cubic Lu3PbS4 [#221] was studied in DFT-PBE, where its density of states within about 0.2 eV of the Fermi level equals 0.437 states/eV per atom, its shear modulus (Hill average) equals 37.21 GPa, its Young's modulus (Hill average) equals 96.91 GPa, its elastic constant C11 equals 190.4 GPa, its elastic constant C12 equals 27.35 GPa and its elastic constant C44 equals 20.63 GPa.
Within vdW-DF-C09, tetragonal ZrAl [#123] (uniaxial strain ∥ [001]: +1.6%, transverse dimensions constant) is found to have a density of states within about 0.2 eV of the Fermi level of 0.759 states/eV per atom, a mean Fermi velocity of 4.854 10⁵ m/s, an energy relative to the unstrained cell of 2.243 meV/atom and a uniaxial stress, positive in tension of 2.272 GPa.
rutile-type tantalum dioxide (shear strain of +1.5% between the [001] and [100] directions) was studied in DFT-PBEsol, where its density of states within about 0.2 eV of the Fermi level equals 0.396 states/eV per atom, its energy relative to the unstrained cell equals 0.842 meV/atom and its shear stress equals 1.531 GPa.
Within DFT-r2SCAN, cubic CoTi [#221] (P = 6 GPa) is found to have a density of states within about 0.2 eV of the Fermi level of 1.382 states/eV per atom.
trigonal ordered VS0.5Se1.5 [#156] (cell parameters taken from Nb2SSe3) was studied in DFT (LDA), where its density of states within about 0.2 eV of the Fermi level equals 0.747 states/eV per atom, its spin polarisation near the Fermi level equals -37.25 % and its largest spin moment on one atom equals 0.721 μB.
Within revPBE, orthorhombic WMoFeB2 [#65] is found to have a density of states within about 0.2 eV of the Fermi level of 0.491 states/eV per atom, a spin polarisation near the Fermi level of -28.35 % and a largest spin moment on one atom of 1.663 μB.
Pt3Ni3Sb2 [P-4m2] was studied in DFT-PBEsol, where its density of states within about 0.2 eV of the Fermi level equals 0.896 states/eV per atom.
rhombohedral PtTe [#166] (+1% equibiaxial strain in (0001)) was studied in DFT-r2SCAN, where its density of states within about 0.2 eV of the Fermi level equals 0.466 states/eV per atom and its mean Fermi velocity equals 8.021 10⁵ m/s.
Within DFT-PBE, Li2In2Sn2Sb3As [Fmm2] is found to have a density of states within about 0.2 eV of the Fermi level of 0.358 states/eV per atom.
Within DFT-PBEsol, HfZr3N4 [Cmmm] (-0.8% biaxial strain in the (010) plane) is found to have a density of states within about 0.2 eV of the Fermi level of 0.315 states/eV per atom, an energy relative to the unstrained cell of 3.188 meV/atom and a mean in-plane stress, positive in tension of -5.695 GPa.
rhombohedral CuZnPb2O6 [#146] was studied in DFT-r2SCAN, where its density of states within about 0.2 eV of the Fermi level equals 0.607 states/eV per atom.
Within DFT-PBE, orthorhombic ordered Ta0.5Nb0.5C [#44] (cell parameters taken from TaMoC2) is found to have a density of states within about 0.2 eV of the Fermi level of 0.736 states/eV per atom and a mean Fermi velocity of 3.567 10⁵ m/s.
D03 Fe3Ge was studied in DFT-r2SCAN (remark: doubtful), where its density of states within about 0.2 eV of the Fermi level equals 0.696 states/eV per atom.
Within LDA (VWN), HfMoP2 [Imm2] (-2.4% uniaxial strain along [001]) (remark: doubtful) is found to have a density of states within about 0.2 eV of the Fermi level of 0.186 states/eV per atom.
Within DFT-r2SCAN, tetragonal platinum dialuminide (PtAl2) [#139] (-2% equibiaxial strain in (001)) is found to have a density of states within about 0.2 eV of the Fermi level of 0.213 states/eV per atom, a mean Fermi velocity of 9.833 10⁵ m/s, an energy relative to the unstrained cell of 11.85 meV/atom and a mean in-plane stress, positive in tension of -6.562 GPa.
orthorhombic ordered Nb0.25Ta0.75Si [#47] was studied in DFT-PBE, where its density of states within about 0.2 eV of the Fermi level equals 0.408 states/eV per atom.